DFT results

Task: estimate the DFT-LDA result for a sheet of Mo2S3Se in P21/m (1 layer) (remark: doubtful).
Answer: electron affinity 4.15 eV

Q: What does B3LYP give for the (001) surface plane of orthorhombic YSc$_2$N$_3$ in Cmcm, #63 (4.7 Å film)?
A: The electron affinity is 1.58 eV.

Q: What does vdW-DF-cx give for the (010) surface of In3GaSb4 in Cm (4.6 Å film)?
A: The electron affinity is 3.67 eV.

Task: estimate the r²SCAN+D3(BJ) result for the (110) surface of rock-salt MgS in Fm-3m (11.0 Å film).
Answer: electron affinity 2.96 eV